Simulation summary

Formula & Symmetry & Functional & Result \\
\hline
tetragonal Pt$_{5}$GeSb & P4/mmm & r²SCAN & absolute value of the nuclear quadrupole coupling constant of antimony 67.0 MHz; highest nuclear quadrupole resonance frequency of antimony 20.1 MHz \\
tetragonal VRh$_{3}$Al$_{2}$ & P4/mmm & r²SCAN & absolute value of the nuclear quadrupole coupling constant of aluminum 0.967 MHz; highest nuclear quadrupole resonance frequency of aluminum 0.290 MHz \\
monoclinic Rb$_{2}$ZnSbH & P2$_{1}$/m & r²SCAN+rVV10 & absolute value of the nuclear quadrupole coupling constant of antimony 153 MHz; highest nuclear quadrupole resonance frequency of antimony 44.8 MHz; electric field gradient V$_{zz}$ at H 0.62 ×10²¹ V/m²; H quadrupolar asymmetry parameter η$_{Q}$ 0.08; absolute value of the nuclear quadrupole coupling constant of hydrogen 0.043 MHz; highest nuclear quadrupole resonance frequency of hydrogen 0.033 MHz \\
tetragonal Pd$_{5}$In$_{2}$Sb & I4/mmm & r²SCAN & absolute value of the nuclear quadrupole coupling constant of antimony 75.0 MHz; highest nuclear quadrupole resonance frequency of antimony 22.5 MHz \\
C7H8Cl3N4ORe & P-1 & r²SCAN+rVV10 & absolute value of the nuclear quadrupole coupling constant of oxygen 4.18 MHz; highest nuclear quadrupole resonance frequency of oxygen 1.25 MHz \\
orthorhombic HfVAl & Imma & r²SCAN & absolute value of the nuclear quadrupole coupling constant of vanadium 1.86 MHz; highest nuclear quadrupole resonance frequency of vanadium 0.397 MHz; electric field gradient V$_{zz}$ at Al 2.78 ×10²¹ V/m²; Al quadrupolar asymmetry parameter η$_{Q}$ 0.61; absolute value of the nuclear quadrupole coupling constant of aluminum 9.86 MHz; highest nuclear quadrupole resonance frequency of aluminum 2.78 MHz \\
hexagonal HfNiAs & P-6m2 & r²SCAN & absolute value of the nuclear quadrupole coupling constant of nickel 8.95 MHz; highest nuclear quadrupole resonance frequency of nickel 4.47 MHz; electric field gradient V$_{zz}$ at As -0.94 ×10²¹ V/m²; As quadrupolar asymmetry parameter η$_{Q}$ 0.00; absolute value of the nuclear quadrupole coupling constant of arsenic 7.09 MHz; highest nuclear quadrupole resonance frequency of arsenic 3.55 MHz \\
hexagonal Zr$_{3}$Ti$_{2}$Ni$_{3}$ & P6$_{3}$/mcm & r²SCAN & absolute value of the nuclear quadrupole coupling constant of titanium 30.7 MHz; highest nuclear quadrupole resonance frequency of titanium 6.57 MHz; electric field gradient V$_{zz}$ at Ni 1.79 ×10²¹ V/m²; Ni quadrupolar asymmetry parameter η$_{Q}$ 0.73; absolute value of the nuclear quadrupole coupling constant of nickel 7.02 MHz; highest nuclear quadrupole resonance frequency of nickel 3.81 MHz \\
rhombohedral Ba$_{2}$SrB$_{6}$O$_{12}$ & R-3c & r²SCAN & absolute value of the nuclear quadrupole coupling constant of strontium 68.2 MHz; highest nuclear quadrupole resonance frequency of strontium 11.4 MHz; electric field gradient V$_{zz}$ at B 2.56 ×10²¹ V/m²; B quadrupolar asymmetry parameter η$_{Q}$ 0.64; absolute value of the nuclear quadrupole coupling constant of boron 2.51 MHz; highest nuclear quadrupole resonance frequency of boron 1.34 MHz \\
tetragonal Zr$_{2}$InGa$_{2}$ & P4/mbm & r²SCAN & absolute value of the nuclear quadrupole coupling constant of indium 56.1 MHz; highest nuclear quadrupole resonance frequency of indium 9.35 MHz; electric field gradient V$_{zz}$ at Ga -6.01 ×10²¹ V/m²; Ga quadrupolar asymmetry parameter η$_{Q}$ 0.63; absolute value of the nuclear quadrupole coupling constant of gallium 24.9 MHz; highest nuclear quadrupole resonance frequency of gallium 13.2 MHz \\
TiNiAl2 & P4/mmm & r²SCAN & absolute value of the nuclear quadrupole coupling constant of nickel 6.46 MHz; highest nuclear quadrupole resonance frequency of nickel 3.23 MHz; electric field gradient V$_{zz}$ at Al -0.94 ×10²¹ V/m²; Al quadrupolar asymmetry parameter η$_{Q}$ 0.00; absolute value of the nuclear quadrupole coupling constant of aluminum 3.33 MHz; highest nuclear quadrupole resonance frequency of aluminum 0.998 MHz \\
Ti3NiIr2In2Ga & Amm2 & r²SCAN & absolute value of the nuclear quadrupole coupling constant of indium 161 MHz; highest nuclear quadrupole resonance frequency of indium 26.6 MHz; electric field gradient V$_{zz}$ at Ga 4.48 ×10²¹ V/m²; Ga quadrupolar asymmetry parameter η$_{Q}$ 0.47; absolute value of the nuclear quadrupole coupling constant of gallium 18.5 MHz; highest nuclear quadrupole resonance frequency of gallium 9.60 MHz \\
tetragonal La$_{3}$As$_{2}$O$_{7}$Br & P4$_{2}$/mnm & r²SCAN & absolute value of the nuclear quadrupole coupling constant of bromine 22.3 MHz; highest nuclear quadrupole resonance frequency of bromine 11.4 MHz \\
orthorhombic CdH$_{2}$SBr$_{2}$ & Cmc2$_{1}$ & r²SCAN+rVV10 & absolute value of the nuclear quadrupole coupling constant of bromine 138 MHz; highest nuclear quadrupole resonance frequency of bromine 69.7 MHz \\
trigonal KCoTeO$_{6}$ & P312 & r²SCAN+U & absolute value of the nuclear quadrupole coupling constant of oxygen 6.51 MHz; highest nuclear quadrupole resonance frequency of oxygen 1.75 MHz \\
orthorhombic BaCa$_{2}$Zn$_{4}$ & Immm & r²SCAN & absolute value of the nuclear quadrupole coupling constant of calcium 0.723 MHz; highest nuclear quadrupole resonance frequency of calcium 0.151 MHz \\
orthorhombic La$_{2}$MnRh$_{2}$ & Immm & r²SCAN & absolute value of the nuclear quadrupole coupling constant of manganese 62.8 MHz; highest nuclear quadrupole resonance frequency of manganese 17.3 MHz; electric field gradient V$_{zz}$ at Rh 9.98 ×10²¹ V/m²; Rh quadrupolar asymmetry parameter η$_{Q}$ 0.98 \\
tetragonal MgCo$_{4}$Si$_{6}$ & I-42m & r²SCAN & absolute value of the nuclear quadrupole coupling constant of cobalt 31.0 MHz; highest nuclear quadrupole resonance frequency of cobalt 6.52 MHz \\
trigonal Na$_{2}$LiIrH$_{6}$ & P-3m1 & r²SCAN & absolute value of the nuclear quadrupole coupling constant of lithium 0.299 MHz; highest nuclear quadrupole resonance frequency of lithium 0.149 MHz; electric field gradient V$_{zz}$ at H 1.14 ×10²¹ V/m²; H quadrupolar asymmetry parameter η$_{Q}$ 0.17; absolute value of the nuclear quadrupole coupling constant of hydrogen 0.079 MHz; highest nuclear quadrupole resonance frequency of hydrogen 0.062 MHz \\
monoclinic BaAl$_{2}$TeO$_{6}$ & C2/c & r²SCAN & absolute value of the nuclear quadrupole coupling constant of aluminum 6.79 MHz; highest nuclear quadrupole resonance frequency of aluminum 1.92 MHz; electric field gradient V$_{zz}$ at Te -43.3 ×10²¹ V/m²; Te quadrupolar asymmetry parameter η$_{Q}$ 0.41 \\
trigonal NaCaLaCl$_{6}$ & P-31c & r²SCAN+rVV10 & absolute value of the nuclear quadrupole coupling constant of calcium 0.634 MHz; highest nuclear quadrupole resonance frequency of calcium 0.136 MHz; electric field gradient V$_{zz}$ at La 6.04 ×10²¹ V/m²; La quadrupolar asymmetry parameter η$_{Q}$ 0.00; absolute value of the nuclear quadrupole coupling constant of lanthanum 30.1 MHz; highest nuclear quadrupole resonance frequency of lanthanum 6.45 MHz \\
trigonal KYCu$_{2}$Sb$_{2}$ & P-3m1 & r²SCAN+rVV10 & absolute value of the nuclear quadrupole coupling constant of antimony 107 MHz; highest nuclear quadrupole resonance frequency of antimony 32.0 MHz \\
monoclinic Ca$_{2}$Ag$_{3}$Ga$_{2}$ & C2/m & r²SCAN & absolute value of the nuclear quadrupole coupling constant of gallium 10.8 MHz; highest nuclear quadrupole resonance frequency of gallium 5.84 MHz \\
BaNi2P2 & Fddd & r²SCAN & absolute value of the nuclear quadrupole coupling constant of nickel 2.54 MHz; highest nuclear quadrupole resonance frequency of nickel 1.29 MHz; electric field gradient V$_{zz}$ at P 1.78 ×10²¹ V/m²; P quadrupolar asymmetry parameter η$_{Q}$ 0.07 \\